La3PdNi2 intermetallic (P4/mmm) | PBEsol | bulk modulus B: 74 GPa
B2 VRu (Pm-3m) | PBEsol | bulk modulus B: 276 GPa
LiGeBiSe3 (P3m1) | HSE06 | bulk modulus B: 39 GPa
Hg2SSe (P3m1) | PET-MAD-S 1.6 (machine-learned potential) | bulk modulus B: 50 GPa
In2BP2As (Cm) | PBEsol | bulk modulus B: 80 GPa
cadmium rhodium chloride (CdRhCl6) (R-3) | SevenNet-0 (machine-learned potential) | bulk modulus B: 23 GPa
scandium monoselenide (ScSe) (P6_3/mmc) | PBEsol | bulk modulus B: 91 GPa
vanadium niobium aluminum nitride (V3NbAl2N2) (P3m1) | PET-MAD-S 1.6 (machine-learned potential) | bulk modulus B: 160 GPa